Relaxed structures from a DFT study of a free-standing (010) film of 6 cation layers cut from polar orthorhombic (Pmn21) HfO2; indexed on a 3.4 × 5.1 × 3.8 Å cell, with 2 H2O taken up on each face per 26 Å² cell

They can include metastable forms, forms that only their symmetry keeps from distorting, and reference structures, such as a clean host or a free molecule. Many lattices were held, and may come from another functional. Learned potentials proposed many of the starting structures, and made any amorphous part.

A film (8 H, 12 Hf and 28 O atoms), relaxed in r2SCAN+rVV10:
48
Lattice="5.0933 0 0 -0.5388 5.0648 0 0 0 31.1" pbc="T T F"
H 0.832 3.659 7.004
H 3.48 1.357 7.054
O 0.681 4.575 7.265
H 1.58 5.057 7.38
O 3.21 0.894 7.854
O 3.57 3.488 8.128
O 0.662 1.791 8.161
H -0.115 2.396 8.177
Hf 4.455 4.99 9.055
Hf 2.359 2.422 9.277
O 0.892 3.821 10.008
O 3.768 1.19 10.224
O 1.197 1.264 10.71
O 3.395 3.752 10.69
Hf -0.223 2.473 11.626
Hf 2.032 5.022 11.643
O 0.439 4.15 12.602
O 3.297 1.623 12.655
O 0.745 1.614 13.326
O 2.988 4.159 13.342
Hf 2.321 2.48 14.338
Hf -0.507 5.018 14.321
O 3.717 1.234 15.278
O 0.877 3.762 15.26
O 1.168 1.229 15.815
O 3.427 3.768 15.838
Hf -0.227 2.477 16.757
Hf 2.041 5.022 16.776
O 3.27 1.633 17.76
O 0.463 4.139 17.764
O 0.73 1.599 18.44
O 3.003 4.171 18.496
Hf 2.308 2.495 19.456
Hf -0.491 5.01 19.468
O 3.716 1.275 20.409
O 0.856 3.723 20.381
O 1.208 1.175 20.872
O 3.378 3.756 21.092
Hf -0.164 2.449 21.819
Hf 2.598 0.094 22.043
O 0.284 4.203 22.934
H -0.4 4.912 22.919
O 3.997 1.133 22.97
O 1.444 1.765 23.242
H 2.226 2.946 23.718
O 2.61 3.89 23.835
H 1.012 1.448 24.042
H 3.536 3.837 24.096

A film (8 H, 12 Hf and 28 O atoms), relaxed in r2SCAN+rVV10:
48
Lattice="5.0933 0 0 -0.5388 5.0648 0 0 0 31.1" pbc="T T F"
H 0.847 3.659 7.008
H 3.493 1.358 7.057
O 0.696 4.574 7.27
H 1.594 5.059 7.384
O 3.223 0.895 7.856
O 3.583 3.488 8.132
O 0.675 1.79 8.164
H -0.102 2.395 8.179
Hf 4.468 4.989 9.059
Hf 2.372 2.422 9.281
O 0.904 3.82 10.012
O 3.783 1.191 10.227
O 1.212 1.265 10.715
O 3.409 3.752 10.694
Hf -0.206 2.474 11.629
Hf 2.048 5.024 11.648
O 0.457 4.149 12.607
O 3.315 1.623 12.66
O 0.764 1.613 13.33
O 3.007 4.16 13.348
Hf 2.341 2.48 14.344
Hf -0.489 5.02 14.327
O 3.737 1.234 15.285
O 0.896 3.764 15.265
O 1.19 1.234 15.824
O 3.443 3.763 15.843
Hf -0.205 2.483 16.765
Hf 2.06 5.017 16.781
O 3.303 1.618 17.773
O 0.472 4.157 17.765
O 0.751 1.618 18.45
O 3.022 4.158 18.498
Hf 2.355 2.475 19.47
Hf -0.49 5.035 19.469
O 3.727 1.251 20.428
O 0.902 3.751 20.39
O 1.219 1.192 20.873
O 3.401 3.71 21.088
Hf -0.111 2.502 21.821
Hf 1.968 5.048 22.042
O 0.387 4.106 22.904
O 4.155 0.984 22.987
H 4.88 0.303 23.063
O 1.622 1.647 23.236
H 2.371 2.896 23.726
O 2.739 3.832 23.851
H 3.694 3.793 24.012
H 1.319 1.325 24.092

A film (8 H, 12 Hf and 28 O atoms), relaxed in r2SCAN+rVV10:
48
Lattice="5.0933 0 0 -0.5388 5.0648 0 0 0 31.4" pbc="T T F"
H 3.661 1.121 6.99
H 0.678 3.882 7.038
O 3.511 2.036 7.251
H 4.41 2.519 7.365
O 0.408 3.419 7.838
O 1.306 0.948 8.117
O 2.952 4.317 8.146
H 2.175 4.922 8.162
Hf 2.191 2.451 9.042
Hf -0.445 4.947 9.262
O 3.72 1.278 9.995
O 0.963 3.715 10.209
O 1.13 1.212 10.677
O 3.484 3.786 10.692
Hf -0.234 2.482 11.629
Hf 2.067 4.997 11.61
O 3.267 1.609 12.588
O 0.492 4.149 12.638
O 0.722 1.62 13.329
O 3.035 4.138 13.308
Hf 2.321 2.478 14.307
Hf -0.483 5.005 14.322
O 3.704 1.219 15.249
O 0.914 3.761 15.26
O 1.161 1.232 15.827
O 3.458 3.748 15.794
Hf 2.065 4.998 16.735
Hf -0.227 2.482 16.764
O 0.461 4.166 17.734
O 3.296 1.588 17.762
O 3.017 4.118 18.407
O 0.732 1.644 18.492
Hf -0.503 5.018 19.42
Hf 2.346 2.457 19.468
O 3.748 1.2 20.383
O 0.912 3.847 20.406
O 3.472 3.679 20.799
O 1.207 1.28 21.112
Hf -0.159 2.697 21.943
Hf 2.215 5.019 21.858
O 3.236 1.711 22.957
H 2.524 2.406 23.003
O 1.347 3.609 22.957
O 3.976 4.403 22.971
H 4.478 4.896 23.626
O 0.361 1.635 24.173
H 4.521 1.772 24.41
H 0.853 2.453 24.367

A film (8 H, 12 Hf and 28 O atoms), relaxed in r2SCAN+rVV10:
48
Lattice="5.0933 0 0 -0.5388 5.0648 0 0 0 31.4" pbc="T T F"
H 3.4 1.63 7.009
H 0.728 3.934 7.312
H 4.594 2.514 7.787
O 3.809 1.794 7.861
O 0.445 3.452 8.093
O 1.405 0.968 8.428
O 2.983 4.215 8.442
H 2.269 4.891 8.399
Hf 2.253 2.451 9.437
Hf -0.432 4.991 9.505
O 3.734 1.233 10.384
O 0.948 3.747 10.491
O 1.146 1.243 10.983
O 3.482 3.759 10.973
Hf -0.226 2.497 11.949
Hf 2.088 5.004 11.908
O 3.274 1.611 12.914
O 0.501 4.173 12.939
O 0.727 1.642 13.641
O 3.053 4.138 13.608
Hf 2.334 2.488 14.62
Hf -0.473 5.018 14.627
O 3.724 1.239 15.558
O 0.918 3.768 15.569
O 1.183 1.229 16.114
O 3.459 3.779 16.124
Hf -0.206 2.483 17.051
Hf 2.066 5.027 17.067
O 3.29 1.643 18.048
O 0.488 4.143 18.062
O 0.75 1.605 18.735
O 3.029 4.178 18.786
Hf 2.329 2.503 19.746
Hf -0.468 5.016 19.763
O 3.738 1.283 20.699
O 0.883 3.732 20.677
O 1.231 1.183 21.166
O 3.402 3.765 21.383
Hf -0.142 2.456 22.112
Hf 2.619 0.1 22.335
O 0.305 4.21 23.227
H -0.379 4.919 23.212
O 4.019 1.138 23.26
O 1.466 1.772 23.536
H 2.247 2.954 24.015
O 2.63 3.899 24.131
H 1.034 1.454 24.335
H 3.557 3.846 24.391

A film (8 H, 12 Hf and 28 O atoms), relaxed in r2SCAN+rVV10:
48
Lattice="5.0933 0 0 -0.5388 5.0648 0 0 0 31.7" pbc="T T F"
H 0.524 4.232 6.986
H 3.517 1.423 7.322
O 0.946 4.354 7.84
H 1.735 5.062 7.78
O 3.237 0.932 8.1
H -0.026 2.379 8.4
O 3.647 3.517 8.43
O 0.683 1.701 8.451
Hf 4.505 4.996 9.437
Hf 2.365 2.465 9.515
O 0.899 3.782 10.379
O 3.745 1.223 10.499
O 1.187 1.239 10.98
O 3.405 3.784 10.991
Hf -0.208 2.482 11.913
Hf 2.032 5.04 11.954
O 3.3 1.65 12.944
O 0.441 4.153 12.919
O 0.759 1.616 13.611
O 2.985 4.184 13.65
Hf 2.325 2.495 14.633
Hf -0.499 5.029 14.626
O 3.721 1.252 15.572
O 0.887 3.772 15.57
O 1.167 1.239 16.114
O 3.441 3.786 16.134
Hf -0.222 2.492 17.06
Hf 2.05 5.034 17.071
O 3.262 1.656 18.049
O 0.485 4.145 18.081
O 0.723 1.612 18.748
O 3.021 4.191 18.78
Hf 2.309 2.514 19.742
Hf -0.479 5.014 19.781
O 3.704 1.283 20.705
O 0.903 3.757 20.713
O 1.193 1.215 21.195
O 3.438 3.774 21.32
Hf -0.188 2.457 22.18
Hf 2.614 0.061 22.259
O 0.392 4.21 23.245
O 3.993 1.072 23.265
H -0.357 4.843 23.296
O 1.428 1.751 23.595
H 2.256 2.811 23.918
O 2.874 3.67 23.86
H 0.968 1.421 24.371
H 2.943 4.105 24.714
